DFT results

SrMg2InGe [I4mm], Ca substituting for Mg, 1 in 10
functional: PBEsol
mean density of states in a window of roughly ±0.4 eV centred on E_F: 0.346 states/eV per atom

rhombohedral Sb10Se3 [R-3m, #166], substitutional Br on the Se site (Br_Se) (6-fold site), 1 in every 12 substituted
functional: HSE06+D3(BJ)
mean density of states in a window of roughly ±0.4 eV centred on E_F: 0.158 states/eV per atom

tetragonal InZnCo4Mn2 [P4/mmm, #123]
functional: WC
mean density of states in a window of roughly ±0.4 eV centred on E_F: 1.085 states/eV per atom
near-E_F spin polarization: 30.96 %
maximum local spin moment: 2.792 μB

hexagonal Fe5Gd [P6/mmm, #191], neutral vacancy on the Fe sublattice (V_Fe) (8-fold site), 36 atoms/cell
functional: HSEsol
mean density of states in a window of roughly ±0.4 eV centred on E_F: 0.451 states/eV per atom
near-E_F spin polarization: -50.09 %
total spin moment m_s of the cell: 29.95 μB
maximum local spin moment: 7.575 μB

Mg6Ir [Cmcm], In substituting for Mg (next to 1 Ir and 8 Mg), 1 in 36
functional: HSE06
mean density of states in a window of roughly ±0.4 eV centred on E_F: 0.370 states/eV per atom

orthorhombic FeUSi [Pnma, #62]
functional: LDA
mean density of states in a window of roughly ±0.4 eV centred on E_F: 1.573 states/eV per atom

monoclinic Ni4Zr3Ge2Si2 [C2/m, #12]
functional: PBEsol
remark: doubtful: it relaxed to a cell whose proportions differ from the given one's by over 8%
mean density of states in a window of roughly ±0.4 eV centred on E_F: 0.409 states/eV per atom

MnRuCoSi [F-43m], neutral Co-on-Ru antisite, 32-atom cell
functional: PBEsol
mean density of states in a window of roughly ±0.4 eV centred on E_F: 0.543 states/eV per atom
near-E_F spin polarization: 83.87 %
total spin moment m_s of the cell: 33.01 μB
maximum local spin moment: 2.963 μB

rhombohedral Cu5Co2 [R-3m, #166], substitutional Ga on the Co site (Ga_Co), dopant: Ga, 25%
functional: v2-sregTM
mean density of states in a window of roughly ±0.4 eV centred on E_F: 0.483 states/eV per atom
near-E_F spin polarization: -35.99 %
total spin moment m_s of the cell: 4.851 μB
maximum local spin moment: 1.741 μB

tetragonal InZn2Au2 [I4/mmm, #139], neutral Zn-on-In antisite (Zn_In), 25 atoms/cell
functional: PBEsol
mean density of states in a window of roughly ±0.4 eV centred on E_F: 0.319 states/eV per atom

monoclinic RhPtCa2Si2 [P2_1/m, #11]
functional: PBEsol
mean density of states in a window of roughly ±0.4 eV centred on E_F: 0.524 states/eV per atom

monoclinic Sn4Ag2Ni3Pd3 [P2/m, #10], neutral vacancy on the Pd sublattice (V_Pd) (11-fold site), 24 atoms/cell
functional: HSE06
mean density of states in a window of roughly ±0.4 eV centred on E_F: 0.267 states/eV per atom

TaRuRhNi [Pmmm]
functional: optB88-vdW
mean density of states in a window of roughly ±0.4 eV centred on E_F: 0.840 states/eV per atom

monoclinic Al3Ti8 [C2/m, #12], substitutional Zn on the Al site (Zn_Al) (next to 12 Ti), 1 in every 9 substituted
functional: r2SCAN
mean density of states in a window of roughly ±0.4 eV centred on E_F: 0.980 states/eV per atom

hexagonal AlTa4C3 [P6_3/mmc, #194], substitutional Au on the Al site (Au_Al), dopant: Au, 25%
functional: HSE06
mean density of states in a window of roughly ±0.4 eV centred on E_F: 0.272 states/eV per atom

monoclinic GaMnCa2O5 [Cm, #8], substitutional N on the O site (N_O) (next to 1 Ga), 1 in every 20 substituted
functional: r2SCAN
mean density of states in a window of roughly ±0.4 eV centred on E_F: 0.069 states/eV per atom
near-E_F spin polarization: 100 %
total spin moment m_s of the cell: 15 μB
maximum local spin moment: 3.473 μB